Task: estimate the r2SCAN+rVV10 result for a Hf atom (in C4H12HfN2; bonded to 2 N, and to 3 O of the surface) of the adsorbed product of the step O-H* + O-Hf(NMe2)3* → (O)2Hf(NMe2)2* + HNMe2 (earlier: Hf(NMe2)4 binds at O-H and loses NMe2 as HNMe2) on Ta2O5 (amorphous, 4.7 surface OH per nm²) (coverage 0.79 per nm²) (remark: one small patch, and a learned potential made the glass; the surface is metastable, as it has a lower form; the product may have lower forms).
Answer: Hf-N bond distance 2.02 angstrom, shortest Hf–O_surf bond distance 1.99 angstrom, maximum bond length r_max(Hf–O_surf) 2.18 angstrom and vertical distance above the highest heavy atom of the adsorbate-free surface 0.1 angstrom